With PET-OMAD-S (machine-learned potential), we obtain for SnCN₂ (space group No. 46) a formation energy of 0.65 eV per atom.
With MACE-MPA-0 (machine-learned potential), we obtain for LaVGe₃ (space group No. 194) a formation energy of -0.58 eV per atom.
Calculations on CoNi₃Si₈ (space group No. 65) with PBE yield a formation energy of -0.40 eV per atom.
Calculations on TaNbAs₂ (space group No. 44) with PBEsol yield a formation energy of -0.62 eV per atom.